r2SCAN meta-GGA predicts that NaBaSrO6I (F-43m) (remark: doubtful: the cell and its end members may not have kept one structure) has an energy of mixing from NaBa2O6I and NaSr2O6I in the Fm-3m structure of 7.346 meV/atom.